First-principles data

At the LDA+U level, VI<sub>2</sub> in P-3m1 (remark: doubtful) shows an average electron effective mass of 1.25 m0.
According to non-SCC DFTB+LJ (tight binding), hexagonal BN (-0.8% uniaxial strain along [1-100]) has an average electron effective mass of 0.57 m0.
At the optB88-vdW level, AsTaF<sub>8</sub> in Cmmm (remark: doubtful: the result may have an error that comes from the set-up or the analysis) shows an average electron effective mass of 3.15 m0.
At the r2SCAN+D3(BJ)-ATM level, Ga<sub>2</sub>Al<sub>2</sub>PAs<sub>3</sub> in P-4m2 (+1% biaxial strain in the (001) plane) shows an average electron effective mass of 0.20 m0.
According to GLLB-SC, TiSi<sub>3</sub>O<sub>8</sub> in P3m1 (+4.5% biaxial strain in the (10-10) plane) (remark: doubtful) has an average electron effective mass of 7.94 m0.
According to DFT (r2SCAN), Ba<sub>3</sub>Ti<sub>2</sub>SnO<sub>9</sub> in Cmmm (-2% biaxial strain in the (001) plane) (remark: doubtful) has an average electron effective mass of 1.70 m0.
At the DFT (PBE) level, Ba2ScTaO6 in P4/mmm shows an average electron effective mass of 0.46 m0.
According to r2SCAN+rVV10, CsMnI<sub>3</sub> in P6<sub>3</sub>/mmc has an average electron effective mass of 1.87 m0.